Simulation summary

Within DFT (r2SCAN), BGO (bismuth germanate) is found to have a n(Bi 6s) per atom summed over filled states of 1.7, a Bi 6s-band center vs. VBM (occupied states) of -7.78 eV, a n(Bi 6p) per atom summed over filled states of 1.3, a Bi 6p-band center vs. VBM (occupied states) of -3.47 eV, a n(Ge 4s) per atom summed over filled states of 0.5 and a Ge 4s-band center vs. VBM (occupied states) of -6.97 eV.
Within DFT (r2SCAN), orthorhombic InRu2Sc2 (space group Immm, orthorhombic) is found to have a n(Sc 3d) per atom summed over filled states of 1.7, a centroid of the occupied Sc 3d PDOS (EF = 0) of -1.89 eV, a n(Ru 4d) per atom summed over filled states of 7.5, a centroid of the occupied Ru 4d PDOS (EF = 0) of -2.15 eV, a n(In 5s) per atom summed over filled states of 1.2 and a centroid of the occupied In 5s PDOS (EF = 0) of -6.34 eV.
Within DFT (r2SCAN), monoclinic Sc4CTe2Se (space group P2/m, monoclinic) is found to have a n(Te 5p) per atom summed over filled states of 4.7, a centroid of the occupied Te 5p PDOS (EF = 0) of -3.59 eV, a n(Se 4p) per atom summed over filled states of 4.7 and a centroid of the occupied Se 4p PDOS (EF = 0) of -4.98 eV.
monoclinic Np2MnNa3Te6 (space group C2/m, monoclinic) was studied in r2SCAN+rVV10, where its n(Mn 3d) per atom summed over filled states equals 5.3, its centroid of the occupied Mn 3d PDOS (EF = 0) equals -3.45 eV, its n(Np 6d) per atom summed over filled states equals 2.2, its n(Np 5f) per atom summed over filled states equals 4.1, its centroid of the occupied Np 5f PDOS (EF = 0) equals -0.91 eV and its n(Te 5s) per atom summed over filled states equals 1.7.
TiNiZn3 (space group Pm-3m) was studied in DFT (r2SCAN), where its n(Ti 3d) per atom summed over filled states equals 3.4, its centroid of the occupied Ti 3d PDOS (EF = 0) equals -1.67 eV, its n(Ni 3d) per atom summed over filled states equals 9.0, its centroid of the occupied Ni 3d PDOS (EF = 0) equals -1.92 eV, its n(Zn 3d) per atom summed over filled states equals 9.9 and its centroid of the occupied Zn 3d PDOS (EF = 0) equals -7.38 eV.
Y5Ir2Zn (space group I4/mcm) was studied in DFT (r2SCAN), where its n(Y 4d) per atom summed over filled states equals 2.1, its centroid of the occupied Y 4d PDOS (EF = 0) equals -2.07 eV, its n(Ir 5d) per atom summed over filled states equals 8.1, its centroid of the occupied Ir 5d PDOS (EF = 0) equals -2.79 eV, its n(Zn 3d) per atom summed over filled states equals 9.9 and its centroid of the occupied Zn 3d PDOS (EF = 0) equals -7.11 eV.
Within r2SCAN+rVV10, triclinic C12H9NO3S2 (space group P-1, triclinic) is found to have a n(C 2p) per atom summed over filled states of 2.6, a C 2p-band center vs. VBM (occupied states) of -5.80 eV, a n(H 1s) per atom summed over filled states of 0.6, a H 1s-band center vs. VBM (occupied states) of -6.16 eV, a n(O 2p) per atom summed over filled states of 4.1 and an O 2p-band center vs. VBM (occupied states) of -5.31 eV.
triclinic Bi3Ga2In4 (space group P-1, triclinic) was studied in r2SCAN+rVV10, where its n(In 5s) per atom summed over filled states equals 1.4, its centroid of the occupied In 5s PDOS (EF = 0) equals -4.53 eV, its n(In 5p) per atom summed over filled states equals 1.6, its n(Ga 4s) per atom summed over filled states equals 1.5, its centroid of the occupied Ga 4s PDOS (EF = 0) equals -5.31 eV and its n(Ga 4p) per atom summed over filled states equals 1.8.
Within DFT (r2SCAN), Nb2AuC (space group R3m) is found to have a n(Nb 4d) per atom summed over filled states of 4.1, a centroid of the occupied Nb 4d PDOS (EF = 0) of -3.18 eV, a n(Au 5d) per atom summed over filled states of 9.6, a centroid of the occupied Au 5d PDOS (EF = 0) of -4.75 eV, a n(C 2p) per atom summed over filled states of 3.2 and a centroid of the occupied C 2p PDOS (EF = 0) of -4.67 eV.
Cu9ZnAl2 (space group P4/mmm) was studied in DFT (r2SCAN), where its n(Cu 3d) per atom summed over filled states equals 9.8, its centroid of the occupied Cu 3d PDOS (EF = 0) equals -3.45 eV, its n(Zn 3d) per atom summed over filled states equals 10, its centroid of the occupied Zn 3d PDOS (EF = 0) equals -7.72 eV, its n(Al 3p) per atom summed over filled states equals 2.8 and its centroid of the occupied Al 3p PDOS (EF = 0) equals -4.17 eV.
NiO2 (space group P63mc) was studied in r2SCAN+U+rVV10, where its n(Ni 3d) per atom summed over filled states equals 7.9, its Ni 3d-band center vs. VBM (occupied states) equals -3.57 eV, its n(O 2p) per atom summed over filled states equals 4.7 and its O 2p-band center vs. VBM (occupied states) equals -3.00 eV.
Within r2SCAN+rVV10, SrGa4Se7 (space group Pmn21) is found to have a n(Ga 4s) per atom summed over filled states of 1.0, a Ga 4s-band center vs. VBM (occupied states) of -6.99 eV, a n(Ga 4p) per atom summed over filled states of 1.7, a n(Se 4p) per atom summed over filled states of 4.6 and a Se 4p-band center vs. VBM (occupied states) of -2.15 eV.
trigonal Zn2KCs3H8 (space group P-3m1, trigonal) was studied in DFT (r2SCAN), where its n(Cs 5p) per atom summed over filled states equals 6.0, its Cs 5p-band center vs. VBM (occupied states) equals -7.67 eV, its n(K 3p) per atom summed over filled states equals 6.0, its K 3p-band center vs. VBM (occupied states) equals -13.02 eV, its n(Zn 3d) per atom summed over filled states equals 10 and its Zn 3d-band center vs. VBM (occupied states) equals -4.86 eV.
Tm3Cu4Ge4 (space group Immm) was studied in DFT (r2SCAN), where its n(Tm 5d) per atom summed over filled states equals 2.3, its centroid of the occupied Tm 5d PDOS (EF = 0) equals -2.95 eV, its n(Cu 3d) per atom summed over filled states equals 9.7, its centroid of the occupied Cu 3d PDOS (EF = 0) equals -3.44 eV, its n(Ge 4s) per atom summed over filled states equals 1.4 and its centroid of the occupied Ge 4s PDOS (EF = 0) equals -9.15 eV.
Within r2SCAN+rVV10, monoclinic C4H4CoN2O6V2 (space group C2/c, monoclinic) is found to have a n(O 2p) per atom summed over filled states of 4.8, an O 2p-band center vs. VBM (occupied states) of -3.94 eV, a n(N 2p) per atom summed over filled states of 3.2, a N 2p-band center vs. VBM (occupied states) of -5.17 eV, a n(H 1s) per atom summed over filled states of 0.6 and a H 1s-band center vs. VBM (occupied states) of -6.90 eV.
Within DFT (r2SCAN), Au3AlSn2 (space group Pm) is found to have a n(Au 5d) per atom summed over filled states of 9.6, a centroid of the occupied Au 5d PDOS (EF = 0) of -5.29 eV, a n(Al 3p) per atom summed over filled states of 2.2, a centroid of the occupied Al 3p PDOS (EF = 0) of -4.44 eV, a n(Sn 5s) per atom summed over filled states of 1.7 and a centroid of the occupied Sn 5s PDOS (EF = 0) of -6.91 eV.
La3Rh4Pb13 (space group Pm-3n) was studied in DFT (r2SCAN), where its n(Pb 6s) per atom summed over filled states equals 1.6, its centroid of the occupied Pb 6s PDOS (EF = 0) equals -8.69 eV, its n(Pb 6p) per atom summed over filled states equals 2.4 and its centroid of the occupied Pb 6p PDOS (EF = 0) equals -2.70 eV.
Within DFT (r2SCAN), cubic SnGaTi6 (space group Pm-3, cubic) is found to have a n(Ti 3d) per atom summed over filled states of 2.9, a centroid of the occupied Ti 3d PDOS (EF = 0) of -1.28 eV, a n(Ga 4s) per atom summed over filled states of 1.2, a centroid of the occupied Ga 4s PDOS (EF = 0) of -6.74 eV, a n(Ga 4p) per atom summed over filled states of 2.9 and a centroid of the occupied Ga 4p PDOS (EF = 0) of -2.23 eV.
monoclinic In5Zn3La4 (space group Pm, monoclinic) was studied in DFT (r2SCAN), where its n(La 5d) per atom summed over filled states equals 2.3, its centroid of the occupied La 5d PDOS (EF = 0) equals -2.20 eV, its n(La 4f) per atom summed over filled states equals 0.1, its centroid of the occupied La 4f PDOS (EF = 0) equals -1.55 eV, its n(Zn 3d) per atom summed over filled states equals 9.9 and its centroid of the occupied Zn 3d PDOS (EF = 0) equals -7.51 eV.
Within r2SCAN+U, tetragonal InGeWO6 (space group P42nm, tetragonal) is found to have a n(Ge 4p) per atom summed over filled states of 0.9, a Ge 4p-band center vs. VBM (occupied states) of -5.73 eV, a n(W 5d) per atom summed over filled states of 3.2, a W 5d-band center vs. VBM (occupied states) of -4.29 eV, a n(O 2p) per atom summed over filled states of 4.9 and an O 2p-band center vs. VBM (occupied states) of -3.67 eV.
tetragonal Ga4Zn3RhSr2 (space group P-4m2, tetragonal) was studied in DFT (r2SCAN), where its n(Rh 4d) per atom summed over filled states equals 8.5, its centroid of the occupied Rh 4d PDOS (EF = 0) equals -2.29 eV, its n(Zn 3d) per atom summed over filled states equals 9.9, its centroid of the occupied Zn 3d PDOS (EF = 0) equals -7.58 eV, its n(Ga 4s) per atom summed over filled states equals 1.5 and its centroid of the occupied Ga 4s PDOS (EF = 0) equals -6.37 eV.
Within r2SCAN+rVV10, monoclinic Ba2SiS4 (barium thiosilicate) (space group P21/c, monoclinic) is found to have a n(Ba 5p) per atom summed over filled states of 6.0, a Ba 5p-band center vs. VBM (occupied states) of -11.85 eV, a n(Si 3p) per atom summed over filled states of 2.2, a n(S 3p) per atom summed over filled states of 5.1 and a S 3p-band center vs. VBM (occupied states) of -1.66 eV.
Within DFT (r2SCAN), tetragonal Au2Ag2ZrMg2Sc (space group P-4m2, tetragonal) is found to have a n(Au 5d) per atom summed over filled states of 9.6 and a centroid of the occupied Au 5d PDOS (EF = 0) of -5.09 eV.
orthorhombic NbAu3Te2Se2 (space group Cmm2, orthorhombic) was studied in r2SCAN+rVV10, where its n(Au 5d) per atom summed over filled states equals 9.6, its Au 5d-band center vs. VBM (occupied states) equals -4.43 eV, its n(Nb 4d) per atom summed over filled states equals 4.2, its Nb 4d-band center vs. VBM (occupied states) equals -3.03 eV, its n(Te 5s) per atom summed over filled states equals 1.8 and its Te 5s-band center vs. VBM (occupied states) equals -11.69 eV.